Simulation summary

| crystal | case | functional | frequency below which heat is carried (50%) [cm-1] | frequency below which heat is carried (90%) [cm-1] |
|---|---|---|---|---|
| 4H-ZnS | T/K = 600 | r2SCAN | 51 | 108 |